crystal, case, method, Ir 4f7/2 XPS peak position on a Fermi-referenced binding-energy scale calibrated with one measured line [eV], Ir 4f7/2 core-level shift with respect to the substrate line [eV]
0.25 ML O(fcc)/Ir(111)-(2×2), "surface Ir atom (bonded to O and 9 Ir, and to N of the adsorbate; 1.0 Å below the adsorbate-free surface's top heavy atom) beside intact adsorbed NH2, coverage = 0.98/nm2", RPBE ΔSCF on r2SCAN+rVV10 geometries, 60.95, 0.14